Computed values

amorphous In-Ga oxide (In:Ga = 1:1), O atom (neighbours Ga at 1.92 Å (which has 4 O), In at 2.12 Å (5 O), In at 2.15 Å (5 O); 2.53 Å from the defect) at an O vacancy (charge 0; the missing O was bonded to 3 Ga; nearest metals Ga at 1.5 Å, Ga at 1.7 Å, Ga at 2.5 Å, In at 3.0 Å and Ga at 3.3 Å), 1 eV broadening, energy scale calibrated to ZnO's measured peak / r2SCAN with a full core hole (remark: not checked against measurements; a learned potential made the glass) / O K-edge absorption intensity at the top of peak 1 of 4 (as a cross section) 1.01 Mb / cross section at the 2nd of 4 maxima in the O K-edge NEXAFS 0.54 Mb / σ_peak (O K-edge XAS, peak 3 of 4) 0.73 Mb / O K-edge XAS peak cross-section (peak 4 of 4) 0.63 Mb
a-HfAl2O5, reaction Al-O + HF → Al-F + H-O of one molecule with one Al-O bond, at one 1.88 Å bond picked for a low product, with the attacked Al bonded to 6 O, and the leaving O to 3 Al at angles of 89° and 120° to the bond / r2SCAN+rVV10 (remark: this method missed its lab check on reaction energies; a learned potential made the glass; other bonds change too; the search is unsure in glasses with a metal; the molecule falls apart with no barrier; includes a lasting rearrangement of the glass) / net reaction energy E_rxn (reference: molecule in vacuum and empty glass matrix, negative values favorable) -1.70 eV
polar o-phase of Hf0.5Zr0.5O2 (Pca2_1) with Si substituting 3.12% of the cations and 1.56% of the O sites left vacant without charge compensation, stress-free, one quasi-random Zr16Hf15SiO63 cell, uniform polarization reversal with oxygen crossing the cation planes, through Pbcm / HSE06 on r2SCAN+rVV10 geometries / calculated band-gap energy (at the transition state) 3.83 eV
gas-phase dissociative electron attachment e⁻ + AlMe2(iPr) → AlMe2 + iPr⁻ / PBE0-D3(BJ)//ωB97X-D3(BJ) (remark: not checked against measurements) / thermochemical threshold at 0 K 3.27 eV
polar o-Hf0.5Zr0.5O2 with 6.25% of the cations replaced by Yb and 1.56% of the O sites left vacant as compensation, stress-free, one quasi-random Hf15Zr15Yb2O63 cell / r2SCAN+rVV10 / cell volume normalized per cation site 33.77 Å³ / mean anion polar displacement (fluorite reference) 0.273 Å
baddeleyite-type hafnium oxide, zirconium atom occupying a hafnium lattice site (Zr_Hf), in its lowest form at each charge / DD-r2SCAN (remark: the supercell may bias an open shell's anisotropy; not checked against measurements) / minimum principal component of the elastic dipole tensor, charge state -1, Fermi level at the valence band maximum (positive for expansion) 1.3 eV / elastic dipole P_mid (intermediate eigenvalue, positive for outward expansion of the crystal), charge -1, EF = VBM 2.8 eV / P1 in the -1 charge state for EF = Ev (elastic dipole principal values ordered P1 ≥ P2 ≥ P3, positive for dilatation of the crystal) 10.2 eV
alpha-alumina, oxygen-carbon pair (O_i–C_Al), charge +2, C1 symmetry / RPBE at r2SCAN's lattice / mean C–O distance (defect C to 3 O neighbours) 1.393 Å / bond length r(O–O) in the defect center 1.427 Å
the reaction MoO2Br2* → MoO2Br* + Br* on Si-terminated hexagonal MoSi2(10-11) / RPBE//rev-vdW-DF2 (remark: the top lies below the separated reactants or products) / forward activation barrier from the adsorbed reactant -0.02 eV / transition-state level on the energy profile, with the gas-phase reactant as zero -1.62 eV
the gas-phase abstraction NbF5 + SiCl3 → NbF4 + SiCl3F / transition-state theory with Eckart tunneling on PBE0-D3(BJ)//ωB97X-D3(BJ) (remark: not checked against measurements) / log₁₀ of the second-order rate constant (cm³ molecule⁻¹ s⁻¹) in the infinite-pressure limit at 100 °C -16.1 / log₁₀ of the second-order rate constant (cm³ molecule⁻¹ s⁻¹) in the infinite-pressure limit at 200 °C -15.9 / log₁₀ of the second-order rate constant (cm³ molecule⁻¹ s⁻¹) in the infinite-pressure limit at 300 °C -15.7 / log₁₀ of the second-order rate constant (cm³ molecule⁻¹ s⁻¹) in the infinite-pressure limit at 400 °C -15.6
zincite (zinc oxide), bismuth atom occupying a zinc lattice site (Bi_Zn), in its lowest form at each charge / HSE06 (remark: not checked against measurements) / minimum principal component of the elastic dipole tensor, charge state +2, Fermi level at the valence band maximum (positive for expansion) 13.0 eV / elastic dipole P_mid (intermediate eigenvalue, positive for outward expansion of the crystal), charge +2, EF = VBM 17.1 eV / P1 in the +2 charge state for EF = Ev (elastic dipole principal values ordered P1 ≥ P2 ≥ P3, positive for dilatation of the crystal) 17.1 eV
reaction Ru(cyclo[C(CH(CH3)2)CHCHC(CH2)CHCH])(chd)* → Ru(chd)* + cyclo[C(CH(CH3)2)CHCHC(CH2)CHCH]* on Ru(0001), chd: 1,3-cyclohexadiene / r2SCAN+rVV10//rev-vdW-DF2 (remark: the same calculation in rev-vdW-DF2 missed its lab check) / forward activation barrier from the adsorbed reactant 0.86 eV
an isolated pair of neutral Tc and Ag atoms, lowest electronic state found, classical scattering by the repulsive part of the potential, Ag striking Tc at rest, by laboratory energy / scalar-relativistic r2SCAN (remark: not checked against measurements) / −(1/N)(dE/dx)_n at E = 210 eV 508 eV Å² / −(1/N)(dE/dx)_n at E = 631 eV 980 eV Å² / −(1/N)(dE/dx)_n at E = 2102 eV 1900 eV Å² / −(1/N)(dE/dx)_n at E = 6305 eV 3130 eV Å²